First-principles data

compound  method  remark  E_seg relative to the same defect in bulk WSi₂ (negative = bound) [eV]
diffusion of the interstitial N along the (112)[1-10] symmetric tilt grain boundary in C11b WSi2  r²SCAN  not checked against measurements  -1.47